formula & symmetry & case & theory & remark & result \\
\hline
monoclinic Ba$_3$Zn$_2$Sn$_3$Pb & Cm & - & HSE & - & near-Fermi-level density of states (DOS, window half-width ≈ 0.4 eV) 0.224 states/eV per atom; ΔE$_{mix}$ vs. C2/m Ba$_3$Zn$_2$Sn$_4$ and C2/m Ba$_3$Zn$_2$Pb$_4$ 6.351 meV/atom \\
Cd2ZnSeSTe & Cm & - & r²SCAN & - & calculated electronic band gap 0.25 eV \\
monoclinic Cd$_2$Hg$_3$S$_2$Se$_3$ & Cm & - & AK13 & - & hole effective mass (harmonic mean over directions) 0.268 m0 \\
monoclinic SnSi$_3$ & Pm & V$_\text{Sn}$ (q = 0) center (site 1 of 3), 24-atom host supercell & GGA-PBEsol & - & near-Fermi-level density of states (DOS, window half-width ≈ 0.4 eV) 0.188 states/eV per atom \\
rhombohedral CrV$_2$MoO$_6$ & R3 & - & r²SCAN & not the ground state; doubtful & largest atomic spin magnetic moment 2.453 μ_B \\
PdAl & P213 & Na substituting for Pd, 1 in 16 & r²SCAN & - & a-axis lattice constant 4.892 Å; average nearest-neighbor distance at the 13-coordinate dopant site 2.859 Å; atomic volume change ΔΩ/Ω$_0$ 1.703 % \\
orthorhombic ScHfZrAl$_3$ & Imm2 & - & HSE & doubtful: it includes the strain energy of another functional's geometry & ΔE$_{mix}$ vs. Imma ScZr$_2$Al$_3$ and Imma ScHf$_2$Al$_3$ -1.528 meV/atom \\
orthorhombic PbZn$_3$SSe$_3$ & Pmm2 & - & GGA-PBEsol & - & formation energy -0.53 eV/atom \\
tetragonal HfNi$_2$Si$_2$ & I4/mmm & Bi$_\text{Hf}$ center, 1 of 5 replaced & r²SCAN & - & a-axis lattice constant 3.798 Å; c 9.549 Å; average nearest-neighbor distance at the 16-coordinate dopant site 3.012 Å; atomic volume change ΔΩ/Ω$_0$ 3.226 % \\
hexagonal SrRhAs & P6$_3$/mmc & - & GGA-PBEsol & - & near-Fermi-level density of states (DOS, window half-width ≈ 0.4 eV) 0.763 states/eV per atom \\
tetragonal strontium orthostannate (Sr$_2$SnO$_4$) & P4$_2$/ncm & Ir$_\text{Sn}$ center, 1 of 4 replaced & r²SCAN & - & substitution energy 3.47 eV \\
La12AgAu2Zn6Al3 & C2 & - & HSE & - & near-Fermi-level density of states (DOS, window half-width ≈ 0.4 eV) 0.717 states/eV per atom \\
tetragonal ScCo$_2$BSi & I4mm & (1 0 0) surface, slab thickness = 5.4 Å & r²SCAN & - & near-Fermi-level density of states (DOS, window half-width ≈ 0.2 eV) 0.678 states/eV per atom \\
orthorhombic HfSn$_2$GeO$_8$ & Cmmm & (1 0 0) surface, slab thickness = 9.9 Å & HSE & - & average nearest-neighbor distance 1.954 Å; slab thickness between the outermost nuclei 9.056 Å; minimum distance between any two atoms 1.804 Å \\
rhombohedral RuIr$_4$ & R$\bar{3}$m & - & PET-OMAD-S (machine-learned potential) & - & formation energy 0.00 eV/atom \\
trigonal GaAl$_2$N$_2$P & P3m1 & (11$\bar{2}$0) surface, slab thickness = 6.7 Å & HSE & doubtful: it includes the strain energy of another functional's geometry & E$_{surf}$ 0.76 J/m2 \\
CdAt2 & R-3m & sheet, 2 layers & r2SCAN+D3(BJ) & - & calculated electronic band gap 2.13 eV \\
tetragonal Y$_4$TaN$_5$ & I4 & (1 1 0) surface, slab thickness = 10.5 Å & HSE & - & calculated electronic band gap 0.00 eV \\
tetragonal NpIr$_2$Si$_2$ & P4/nmm & V$_\text{Ir}$ (q = 0) center (4-fold site), 40-atom host supercell & DFT-LDA & not the ground state & near-Fermi-level density of states (DOS, window half-width ≈ 0.4 eV) 1.756 states/eV per atom; spin polarization P close to the Fermi level 68.51 %; net spin magnetic moment per cell 27.69 μ_B; largest atomic spin magnetic moment 3.311 μ_B \\
orthorhombic TiNbMo$_6$ & Amm2 & V$_\text{Mo}$ (q = 0) center (site 4 of 4), 32-atom supercell, referenced to the pure elements & r2SCAN+SOC & doubtful: it includes the strain energy of another functional's geometry & defect formation energy 3.33 eV \\
tetragonal Mn$_3$FeNi$_2$ & P4/mmm & (1 1 0) surface, slab thickness = 4.0 Å & PBEsol+DMFT & - & largest long-lived d-shell local moment in the paramagnetic state 3.771 μ_B; maximum instantaneous local moment of a d shell 3.877 μ_B \\
tetragonal Pd$_5$HgSe & P4/mmm & Te$_\text{Se}$ center, 1 of 4 replaced & HSEsol & - & near-Fermi-level density of states (DOS, window half-width ≈ 0.4 eV) 0.242 states/eV per atom \\
Mg5Bi & R32 & (10-10) surface, 8.0 Å film & r2SCAN+D3(BJ)-ATM & - & near-Fermi-level density of states (DOS, window half-width ≈ 0.2 eV) 0.403 states/eV per atom \\
tetragonal LaRhAsO & P4/nmm & (1 0 0) surface, slab thickness = 4.1 Å & mBEEF & - & near-Fermi-level density of states (DOS, window half-width ≈ 0.2 eV) 0.883 states/eV per atom \\
β-ditantalum nitride & - & (10$\bar{1}$1) surface, slab thickness = 13.4 Å & GGA-PBEsol & - & vacuum work function 3.72 eV \\
Co2ZnAl3 & P4/mmm & (101) surface, 5.5 Å film & TASK & - & near-Fermi-level density of states (DOS, window half-width ≈ 0.2 eV) 0.356 states/eV per atom; spin polarization P close to the Fermi level 5.05 %; largest atomic spin magnetic moment 1.500 μ_B \\
Li2TlCl3 & Immm & - & vdW-DF-C09 & - & bulk elastic modulus 29 GPa \\
hexagonal Ca$_5$MgSe$_6$ & P$\bar{6}$2m & - & PET-MAD-S 1.6 (machine-learned potential) & - & bulk elastic modulus 41 GPa \\
hexagonal YCr$_6$Ge$_6$ & P6/mmm & - & MACE-MPA-0 (machine-learned potential) & - & cell volume per atom 14.5 Å³/atom \\
monoclinic WMoSiGe$_3$ & Cm & V$_\text{Ge}$ (q = 0) center (next to 3 Ge, 3 Mo, 2 Si and 2 W), 36-atom supercell, referenced to the pure elements & GGA-PBEsol & - & defect formation energy 1.84 eV \\
hexagonal ZrCu$_3$ & P6$_3$/mmc & (0001) surface, slab thickness = 8.4 Å & r2SCAN+SOC & - & vacuum work function 4.28 eV \\
monoclinic MoPAs & C2/m & (1 1 0) surface, slab thickness = 5.9 Å & HSE & - & calculated electronic band gap 0.00 eV \\